Simulation summary

crystal; space group; case; theory; remark; net moment [μB/atom]; experimental value
Fe3PtB4; Imm2; -; PBEsol; -; 0.43; -
LiCrBr4; P2/m; two-dimensional structure, 2L; vdW-DF-C09; -; 0.50; -
MnSe; P63/mmc; (11-20) surface, 3.8 Å film; HISS; not the ground state; 2.50; -
Na2MoCl4F2; C2/m; -; LDA; -; 0.22; -
Y5Ir2O12; C2/m; -; HSE06; doubtful: the cell isn't fully relaxed; 0.16; -
Mg4CuO5 (110); I4/mmm; 6.3 Å thick; r2SCAN; -; 0.10; -
HfCrS2Te2; P2/m; sheet, 2 layers; rev-vdW-DF2; -; 0.41; -
MnPt6Ni5; P2/m; -; PBEsol; -; 0.56; -
Ir3Co5; I-4m2; -; PBEsol; -; 0.80; -
PbMn2Br6; C2/m; -; PBEsol+U+SOC; -; 1.11; -
KMnSbI6; P312; (11-20) surface, 3.8 Å film; r2SCAN+rVV10; -; 0.56; -
FeBi2HfO6 (010); P2_1/c; 6.0 Å thick; PBEsol; -; 0.40; -
Fe5Co2Pt2Ni (110); P4mm; 3.8 Å thick; r2SCAN+rVV10; -; 2.12; -
FeCo2Ni; P4mm; (110) surface, 7.0 Å film; HSE06; -; 1.93; -
ZrWCoSi2 (100); I-4m2; 3.7 Å thick; BEEF-vdW; -; 0.00; -
MnRuSe2; P-4m2; -; LDA; -; 0.51; -
V2Pd3 (100); Cmcm; 13.5 Å thick; PBEsol; -; 0.27; -
UPdIn; P-62m; (10-10) surface, 12.4 Å film; LDA; -; 0.79; -
FeRh4; I4/mmm; (001) surface, 9.2 Å film; BEEF-vdW; not the ground state; 0.56; -
Ti3MnCo4; Im-3m; -; r2SCAN; -; 0.84; -
OsHBr4Cl2; P-1; -; r2SCAN+D3(BJ); -; 0.38; -
MnPbTeO6; P312; (11-20) surface, 7.7 Å film; r2SCAN; not the ground state; 0.33; -
Ti6Al2C; Fm-3m; -; r2SCAN; -; 0.25; -
NdRhSi3; I4mm; -; v2-sregTM; -; 0.63; -
NaCl-type NpN; -; -; r2SCAN-L; -; 1.45; saturation moment per atom = 0.7 μB (NaCl type)
RbCo3O6; -; (010) surface slab, ca. 13 Å thick, in the ordered crystal's own setting, outermost Co sites occupied by Ir; HSE06; -; 0.20; -
Co5In2Ni; Cm; -; r2SCAN; -; 1.21; -
MoGaO3; C2/c; -; r2SCAN+D3(BJ)-ATM; not the ground state; 0.60; -
CaMnCl4; P2/m; -; HSE06; -; 0.83; -
TiNbO4; Pmma; (100) surface, 5.8 Å film; N12; -; 0.05; -
Ni3In; P63/mmc; -; LDA; -; 0.09; -
Ti2VGe2 (100); P4/mbm; 9.8 Å thick; r2SCAN; -; 0.46; -